{"formula": "rhombohedral Au4C2Ge", "sg": "R3m, rhombohedral", "case": "at 3 GPa", "xc": "DFT-PBE", "remark": "doubtful", "total DOS at the Fermi energy [states/eV per atom]": 0.396}
{"formula": "monoclinic Ge3Sn3Si2", "sg": "Cm, monoclinic", "xc": "SCAN", "total DOS at the Fermi energy [states/eV per atom]": 0.025}
{"formula": "hexagonal InSb", "sg": "P63/mmc, hexagonal", "xc": "DFT-PBEsol", "total DOS at the Fermi energy [states/eV per atom]": 0.490, "mean magnitude of the group velocity on the Fermi surface [10⁵ m/s]": 9.044, "ΔE relative to the ZB phase [meV atom⁻¹]": 107.8}
{"formula": "TiSnS2Se2", "case": "sheet, +1.5% biaxial strain in its plane", "xc": "revPBE", "total DOS at the Fermi energy [states/eV per atom]": 0.230}
{"formula": "hexagonal Bi3Mn4As", "sg": "P-6m2, hexagonal", "xc": "DFT-PBE", "total DOS at the Fermi energy [states/eV per atom]": 0.473, "spin polarization near the Fermi level [%]": 5.41, "maximum atom-resolved spin moment [Bohr magnetons]": 3.409}
{"formula": "trigonal WMoSb2", "sg": "P-3m1, trigonal", "xc": "LAK", "total DOS at the Fermi energy [states/eV per atom]": 0.456}
{"formula": "tetragonal OsZrPbSrO6", "sg": "I-4, tetragonal", "xc": "DFT-PBEsol", "total DOS at the Fermi energy [states/eV per atom]": 0.262, "spin polarization near the Fermi level [%]": -87.94, "maximum atom-resolved spin moment [Bohr magnetons]": 1.396}
{"formula": "Sr2TiNbO6", "sg": "P4/mmm", "xc": "DFT-PBE", "total DOS at the Fermi energy [states/eV per atom]": 0.210}
{"formula": "LaAgO2", "sg": "P-6m2", "case": "-4.5% biaxial strain in the (0001) plane, other dimensions held", "xc": "DFT-PBEsol", "total DOS at the Fermi energy [states/eV per atom]": 0.045, "strain energy [meV atom⁻¹]": 58.81, "average in-plane stress (tensile positive) [GPa]": -13.59}
{"formula": "orthorhombic VTiPb2S6", "sg": "Pmm2, orthorhombic", "case": "+0.8% biaxial strain in the (001) plane", "xc": "DFT (LDA)", "total DOS at the Fermi energy [states/eV per atom]": 0.329, "spin polarization near the Fermi level [%]": 73.42, "maximum atom-resolved spin moment [Bohr magnetons]": 0.687, "strain energy [meV atom⁻¹]": 0.436, "average in-plane stress (tensile positive) [GPa]": 0.422}
{"formula": "InGaSbAs", "sg": "R3m", "xc": "DFT-PBE", "total DOS at the Fermi energy [states/eV per atom]": 0.103}
{"formula": "trigonal NbWS2Te2", "sg": "P3m1, trigonal", "xc": "r2SCAN+rVV10", "total DOS at the Fermi energy [states/eV per atom]": 0.733}
{"formula": "hexagonal Co3Mn3AsP2", "sg": "P-62m, hexagonal", "case": "+4.5% shear strain between [1-100] and [11-20]", "xc": "DFT-r2SCAN", "total DOS at the Fermi energy [states/eV per atom]": 0.386, "spin polarization near the Fermi level [%]": -39.37, "maximum atom-resolved spin moment [Bohr magnetons]": 3.359}
{"formula": "cubic MnTe", "sg": "Fm-3m, cubic", "case": "+0.5% biaxial strain in the (111) plane", "measured": "unstrained MnTe (NiAs type, P63/mmc): ordered moment = 5 μB (for Mn)", "xc": "DFT-PBEsol", "remark": "not the ground state", "total DOS at the Fermi energy [states/eV per atom]": 0.746, "mean magnitude of the group velocity on the Fermi surface [10⁵ m/s]": 5.228, "spin polarization near the Fermi level [%]": -35.23, "maximum atom-resolved spin moment [Bohr magnetons]": 3.902, "strain energy [meV atom⁻¹]": 0.323, "average in-plane stress (tensile positive) [GPa]": 0.431}
{"formula": "cubic Ag", "sg": "Fm-3m, cubic", "measured": "shear modulus = 30 GPa (polycrystal, annealed, commercial purity), Young's modulus = 83 GPa (polycrystal, annealed, commercial purity), C11 = 124 GPa (fcc, 298 K), C12 = 90.7 GPa (fcc, single crystal, 298 K)", "xc": "DFT-PBEsol", "total DOS at the Fermi energy [states/eV per atom]": 0.264, "mean magnitude of the group velocity on the Fermi surface [10⁵ m/s]": 14.22, "isotropic shear modulus μ (Hill approximation) [GPa]": 35.03, "Hill-averaged Young's modulus [GPa]": 95.71, "elastic constant C11 [GPa]": 143.9, "elastic constant C12 [GPa]": 106.7}
{"formula": "hexagonal AuLaO2", "sg": "P-6m2, hexagonal", "xc": "RPBE", "total DOS at the Fermi energy [states/eV per atom]": 0.272, "mean magnitude of the group velocity on the Fermi surface [10⁵ m/s]": 3.044}